DFT results

r²SCAN+rVV10 predicts that SiMe4 adsorbed on bare W(110) (coverage 0.88 × 10¹⁴ cm⁻², molecular state) (remark: this method missed its lab check) has an electronic adsorption energy ΔE_ads, exothermic negative of -0.55 eV.
r²SCAN+rVV10//rev-vdW-DF2 gives ScI(ads) → Sc(ads) + I(ads) on mixed Al/Sc-terminated Al3Sc(111) (remark: this method puts whole depositions too far uphill) a reaction energy relative to isolated adsorbed species, without coadsorbate interactions of 0.94 eV.
r²SCAN gives a hydrogen interstitial defect (H_i) in zinc-blende aluminum phosphide [F-43m] a shortest H–P separation, defect charge +1 of 1.40 Å and a shortest H–Al separation, defect charge -1 of 1.90 Å.
GGA-PBEsol gives interstitial Mg in ZnInGaO4 [R3m] (ordered model, charge +2) a Mg–Zn interatomic distance (3 closest Zn neighbours) of 2.43 Å and a Mg–Zn stretching force constant for the 3 nearest Zn neighbors of 5.6 eV/Å².
TASK on r²SCAN geometries gives GaN (space group P63mc) doped with 1.2×10²¹ cm⁻³ Se (2.78% of the N sublattice) (neutral dopants in a periodic supercell, undoped r2SCAN lattice parameters, without SOC) (remark: the same calculation in HSE06 missed its lab check) a rigid-band blue shift of the absorption edge of the undoped host at the same electron density of 1.516 eV, a Drude effective mass of the dopant-free host with as many conduction electrons, modelled with rigid bands of 0.445 m₀ and an unscreened plasma energy of the undoped host in the rigid-band approximation at the same electron concentration of 1.95 eV.
HSE06 (partly with r²SCAN force constants) + T-matrix and Boltzmann transport predicts that Ni on C's site in 3C-SiC [F-43m] (charge +2, Ni relaxed off the site, like an interstitial beside a vacancy, no free-carrier scattering, 1e20 defects/cm³) (remark: the same calculation in r2SCAN missed its lab check on dopants that give free carriers; the defect's scattering is probably a little low; from a small supercell, whose images affect the defect strongly) has an average rate of phonon scattering by defects at 2 THz of 0.97 ns⁻¹, an average rate of phonon scattering by defects at 3 THz of 15 ns⁻¹, an average rate of phonon scattering by defects at 4 THz of 230 ns⁻¹, an average rate of phonon scattering by defects at 6 THz of 230 ns⁻¹, an average rate of phonon scattering by defects at 8 THz of 170 ns⁻¹ and an average rate of phonon scattering by defects at 12 THz of 150 ns⁻¹.
HSE06 on r²SCAN geometries predicts that an H atom (of a hydroxyl; nearest O at 0.995 and 1.72 Å; its O has Zn at 1.99 Å (which has 4 O), Zn at 2.01 Å (4 O), Zn at 2.02 Å (4 O)) at interstitial H (charge +1; as a hydroxyl; nearest metals Zn at 2.5 Å, Zn at 2.5 Å, Zn at 2.5 Å, Zn at 2.6 Å and Zn at 2.7 Å) in amorphous In-Zn oxide (In:Zn = 1:3) (remark: such values missed their lab check, which had only other elements; a learned potential made the glass) has a ²H quadrupole coupling constant C_Q of 0.208 MHz and a quadrupolar asymmetry parameter η_Q of 0.02.
HSE06 on r²SCAN geometries gives a Zn atom (bonded to 4 O at 1.94 to 2.04 Å) in amorphous gallium-zinc oxide (1:2 Ga:Zn) (defect-free, melt-quenched sample 1) (remark: such values missed their lab check; a learned potential made the glass) a zinc-67 quadrupolar coupling C_Q of 15.0 MHz.
r²SCAN on HSE06 geometries predicts that the hydrogen–vacancy complex (H_i–Vac_B) in h-boron nitride (at the measured lattice, charge -1, spin 1/2, about C2v symmetry, nucleus: N with 3 B at 1.44 to 1.48 Å, 2.46 Å from the atom with the most spin, mean of 2 alike) (remark: in a test radical the isotropic part was over 25% off the all-electron value) has a ¹⁴N isotropic hyperfine coupling constant of 8.95 MHz and an axial part b of the ¹⁴N hyperfine interaction (A∥ = a_iso + 2b) of 1.59 MHz.
B2GP-PLYP-D3(BJ)//ωB97X-D3(BJ) predicts that the gas-phase dissociative ionization e⁻ + Hf(SH)3 → Hf(SH)2 + SH⁺ + 2 e⁻ (remark: not checked against measurements) has an E_th (thermochemical, 0 K) of 14.19 eV.
transition-state theory with Eckart tunneling on r²SCAN-D4//ωB97X-D3(BJ) gives the gas-phase oxidative addition Ru(C2H5)Cp(CO) + H2 → RuH2(C2H5)Cp(CO) (remark: the same calculation in ωB97M-V missed its lab check on rates; part of the path wasn't followed, so the barrier may be higher; a lower saddle may exist; one step's saddle wasn't found in DFT; may be far slower at low pressure) a base-10 logarithm of the limiting high-pressure rate constant k_∞ in cm³ molecule⁻¹ s⁻¹ at 100 °C of -18.2, a base-10 logarithm of the limiting high-pressure rate constant k_∞ in cm³ molecule⁻¹ s⁻¹ at 200 °C of -16.4, a base-10 logarithm of the limiting high-pressure rate constant k_∞ in cm³ molecule⁻¹ s⁻¹ at 300 °C of -15.2 and a base-10 logarithm of the limiting high-pressure rate constant k_∞ in cm³ molecule⁻¹ s⁻¹ at 400 °C of -14.4.
ωB97X-D3(BJ) gives a gas-phase ligand-exchange intermediate (reactants ScCl3 + AlH(CH3)2, products ScHCl2 + Al(CH3)2Cl) (spin multiplicity 1, containing both the breaking and the forming bonds) a length of the Sc–Cl bond that is cleaved in the reaction of 2.41 Å, a Mayer bond order for the scandium–chlorine bond that undergoes cleavage in the reaction of 0.67, a length of the Al–H bond that is cleaved in the reaction of 1.71 Å, a Mayer bond order for the aluminum–hydrogen bond that undergoes cleavage in the reaction of 0.43, a Sc-H bond distance (bond that forms during the reaction) of 1.92 Å and a MBO of the Sc–H bond that forms in the reaction of 0.52.
r²SCAN+rVV10//rev-vdW-DF2 predicts that the surface step NH2* + O* → NH* + OH* on the (321) face of molybdenum (remark: not checked against measurements) has a reaction energy relative to isolated adsorbed species, without coadsorbate interactions of 0.37 eV.
B2GP-PLYP-D3(BJ)//ωB97X-D3(BJ) gives the Rh(OH) + O channel of gas-phase RhO(OH) dissociation (remark: not checked against measurements) a BDE(0 K) of 4.37 eV.
HISS gives a manganese-on-gallium substitution (MnGa) in GaAs (gallium arsenide) (overall spin moment 4 μB when the defect charge is 0, 5 μB when it is -1) (remark: depends on the cell's size; such values missed their lab check) a Franck–Condon shift d_FC in charge state 0, from the geometry of charge state -1 of 0.04 eV, a Huang–Rhys factor on the q = 0 potential energy surface, starting from the q = -1 structure of 2.3, an accepting-mode phonon energy ħΩ for charge state 0, along the 0/-1 configuration coordinate of 15 meV, a Franck–Condon shift d_FC in charge state -1, from the geometry of charge state 0 of 0.05 eV, a Huang–Rhys factor on the q = -1 potential energy surface, starting from the q = 0 structure of 2.7 and an accepting-mode phonon energy ħΩ for charge state -1, along the 0/-1 configuration coordinate of 18 meV.
ωB97M-V//r²SCAN+rVV10 gives 3-hexyne adsorbed on amorphous SiO2 with 2.1 OSiMe3 and 2.1 OH per nm² (coverage 0.69 per nm², intact) (remark: not checked against measurements; distant slab atoms move, so it may depend on the cell's size; one small patch, and a learned potential made the glass; the surface is metastable, as it has a lower form; at best metastable, as a reacted form is lower in r2SCAN+rVV10) an electronic adsorption energy ΔE_ads, exothermic negative of -0.79 eV.
rev-vdW-DF2 on r²SCAN+rVV10 geometries predicts that one N2 molecule in amorphous SiCN:H with a hydrogen content of 21 at.% (simulation cell Si46N32C26H28) (most stable site in a single supercell, center 2.57 Å from the nearest unperturbed host atom, shortest guest–host distance d(N–H) = 2.60 Å) (remark: not checked against measurements; the glass is a bond-switching model; for the intact gas, which may also react with the glass) has an E_sol (vs. free gas, < 0 if bound) of -0.28 eV.
scalar-relativistic Hartree-Fock predicts that a neutral Br atom interacting with a neutral Ir atom in vacuum (for the lowest-energy unrestricted determinant found) (remark: unlike r2SCAN's) has a N_α − N_β at R = 2.2 Å of 4.
transition-state theory on r²SCAN+rVV10 gives one H2O molecule in organosilicate glass (SiCOH) with 25% of its bridges as Si-CH2-Si (Si32C16O48H32 model) (diffusion bottleneck of a single cell, in an Si9C1O8 ring, centered 2.16 Å from the closest atom of the guest-free glass, closest contact d(H–O) = 1.68 Å) (remark: not checked against measurements; the glass is a bond-switching model; uncertain by an order of magnitude or more; a real film may be far more permeable) a log_10 of the 200 °C dilute-gas permeability through that cell, expressed in mol s⁻¹ m⁻¹ Pa⁻¹ of -20.0 and a log_10 of the 400 °C dilute-gas permeability through that cell, expressed in mol s⁻¹ m⁻¹ Pa⁻¹ of -18.7.
rev-vdW-DF2 gives the reaction Al(C2H5)(Cp)* → Al(C2H5)* + (Cp)* on Al/Rh-terminated RhAl(110) (remark: this method puts whole depositions too far uphill) a reaction energy relative to isolated adsorbed species, without coadsorbate interactions of 0.03 eV.
r²SCAN gives the vacancy–silicon complex (VN–SiGa) in GaN (gallium nitride) (net magnetization 1 μB (q = +3), 0 μB (q = +2), metastable geometry for q = +2) (remark: one charge is never the lowest (negative U); the pair isn't bound at some charges; one charge would lose its carrier to a band; such barriers missed their lab check, and real ones can be far lower) a classical activation energy for electron capture at charge +3, from the CC diagram of 0.77 eV and an E_b,p (classical, CC diagram, q = +2 before capture) of 0.29 eV.
PBEsol ΔSCF on r²SCAN+rVV10 geometries gives a surface N atom (bonded to 2 H and Si, and to Si of the adsorbate; 0.9 Å below the adsorbate-free surface's top heavy atom) beside intact adsorbed SiH2Cl2 on amorphous Si3N4 slab terminated by NH2 (4.3 nm⁻²) and NH (4.3 nm⁻²) (at a coverage of 0.86/nm²) (remark: its lab check passed, but had no case like this; one small patch, and a learned potential made the glass; the surface is metastable, as it has a lower form) a N 1s core-level binding energy (CLBE, from the surface's pre-adsorption vacuum level, aligned to one measured peak) of 403.25 eV and a N 1s binding energy shift relative to the substrate peak of 2.08 eV.
r²SCAN+rVV10 predicts that CH3CH2SH on pristine Cu2O(111) (coverage 0.81 × 10¹⁴ cm⁻², molecular state) (remark: not checked against measurements; distant slab atoms move, so it may depend on the cell's size; the surface is metastable, as it has a lower form) has an electronic adsorption energy ΔE_ads, exothermic negative of -1.65 eV.
rev-vdW-DF2//r²SCAN+rVV10 predicts that the reaction O-[C3H9Si]* + Hf(MeCp)2Me2 → O-Hf(MeCp)2Me* + [C3H9Si]Me (Hf(MeCp)2Me2 = dimethylbis(methylcyclopentadienyl)hafnium) at a full inhibitor layer of (dimethylamino)trimethylsilane (bound by SiMe3(NMe2) + H* → SiC3H9* + C2H7N; 2.5 per nm²), less one molecule per cell, on amorphous HfO2 with 6.7 OH per nm² (1.19 nm² cell) (remark: not checked against measurements; a higher saddle may lie on the way; an unconfirmed saddle; one patch of a glass that a learned potential made) has a transition-state energy referenced to the reactants at infinite separation of 2.48 eV and an activation barrier from the adsorbed state of 3.37 eV.